Compound	Space group	Method	Result
SrTaIr	#129	PET-MAD-S 1.6 (machine-learned potential)	polycrystalline shear modulus in the Voigt-Reuss-Hill approximation 31.44 GPa; modulus of elasticity (Hill average) 79.50 GPa; elastic tensor component C11 148.8 GPa; elastic tensor component C12 68.95 GPa; elastic tensor component C13 35.92 GPa; elastic tensor component C33 44.04 GPa
Zr₃Ni₄SiGe₃	#44	MACE-MPA-0 (machine-learned potential)	polycrystalline shear modulus in the Voigt-Reuss-Hill approximation 89.80 GPa; modulus of elasticity (Hill average) 226.7 GPa; highest Γ-point phonon frequency of the simulation cell 352.7 cm^-1; ΔH_mix relative to Zr₃Ni₄Ge₄ (Immm) and Zr₃Ni₄Si₄ (Immm) 12.97 meV/atom; Hill-averaged Poisson ratio 0.262; polycrystalline longitudinal sound velocity 6.073 km s⁻¹